Calculated properties

| formula | space group | method | result |
|---|---|---|---|
| Ta3MoMn2 | P4/mmm | r2SCAN | average volume of tantalum atoms by Bader partitioning 14.9 Å³; average volume of molybdenum atoms by Bader partitioning 17.1 Å³; average volume of manganese atoms by Bader partitioning 14.2 Å³ |
| Ba2In3PaTe6 | C2/m | r²SCAN+rVV10 | average volume of barium atoms by Bader partitioning 29.5 Å³; average volume of indium atoms by Bader partitioning 32.0 Å³; average volume of protactinium atoms by Bader partitioning 22.8 Å³; average volume of tellurium atoms by Bader partitioning 46.6 Å³ |
| CaCo4Sb12 | Im-3 | r2SCAN | average volume of calcium atoms by Bader partitioning 14.8 Å³; average volume of cobalt atoms by Bader partitioning 13.7 Å³; average volume of antimony atoms by Bader partitioning 26.1 Å³ |
| CsPbBrCl2 | P4/mbm | r²SCAN+rVV10 | average volume of cesium atoms by Bader partitioning 41.0 Å³; average volume of lead atoms by Bader partitioning 23.8 Å³; average volume of bromine atoms by Bader partitioning 42.4 Å³; average volume of chlorine atoms by Bader partitioning 35.4 Å³ |
| Sc6As2Se3S | C2/m | r2SCAN | average volume of scandium atoms by Bader partitioning 11.2 Å³; average volume of arsenic atoms by Bader partitioning 29.3 Å³; average volume of selenium atoms by Bader partitioning 29.5 Å³; average volume of sulfur atoms by Bader partitioning 25.6 Å³ |
| Li4CdGe2S7 | Cc | r2SCAN | average volume of lithium atoms by Bader partitioning 3.7 Å³; average volume of cadmium atoms by Bader partitioning 20.3 Å³; average volume of germanium atoms by Bader partitioning 12.9 Å³; average volume of sulfur atoms by Bader partitioning 33.2 Å³ |
| Cs2AgGaCl6 | Fm-3m | r²SCAN+rVV10 | average volume of cesium atoms by Bader partitioning 34.7 Å³; average volume of silver atoms by Bader partitioning 18.5 Å³; average volume of gallium atoms by Bader partitioning 9.3 Å³; average volume of chlorine atoms by Bader partitioning 27.8 Å³ |
| BaBi2Mo4O16 | C2/c | r2SCAN | average volume of barium atoms by Bader partitioning 24.8 Å³; average volume of bismuth atoms by Bader partitioning 16.6 Å³; average volume of molybdenum atoms by Bader partitioning 10.0 Å³; average volume of oxygen atoms by Bader partitioning 14.8 Å³ |
| MnCo3Ge2 | P-3m1 | r2SCAN | average volume of manganese atoms by Bader partitioning 10.0 Å³; average volume of cobalt atoms by Bader partitioning 11.4 Å³; average volume of germanium atoms by Bader partitioning 13.2 Å³ |
| Ag2Zn2Mo3O12 | P1 | r2SCAN | average volume of silver atoms by Bader partitioning 20.2 Å³; average volume of zinc atoms by Bader partitioning 8.7 Å³; average volume of molybdenum atoms by Bader partitioning 10.8 Å³; average volume of oxygen atoms by Bader partitioning 15.0 Å³ |
| LaAgSnSe3 | Pnma | r²SCAN+rVV10 | average volume of silver atoms by Bader partitioning 20.3 Å³; average volume of lanthanum atoms by Bader partitioning 22.2 Å³; average volume of tin atoms by Bader partitioning 24.7 Å³; average volume of selenium atoms by Bader partitioning 29.9 Å³ |
| Pr3Si2S8Cl | C2/c | r2SCAN | average volume of praseodymium atoms by Bader partitioning 19.8 Å³; average volume of silicon atoms by Bader partitioning 5.2 Å³; average volume of sulfur atoms by Bader partitioning 28.3 Å³; average volume of chlorine atoms by Bader partitioning 33.5 Å³ |